{"formula": "WC-type MoN", "xc": "r2SCAN, quasi-harmonic to first order", "r2SCAN-calculated average linear thermal expansivity at T = 300 K [10⁻⁶/K]": 7.5, "mean α_L (r²SCAN, 300–1000 K) [10⁻⁶/K]": 8.74, "Grüneisen γ (300 K, r²SCAN)": 2.39, "r2SCAN thermal pressure coefficient at 300 K [MPa/K]": 8.07}
{"formula": "PtZn3", "sg": "I4/mmm", "xc": "r2SCAN, quasi-harmonic to first order", "r2SCAN-calculated average linear thermal expansivity at T = 300 K [10⁻⁶/K]": 15.4, "mean α_L (r²SCAN, 300–1000 K) [10⁻⁶/K]": 15.8, "Grüneisen γ (300 K, r²SCAN)": 2.38, "r2SCAN thermal pressure coefficient at 300 K [MPa/K]": 6.81}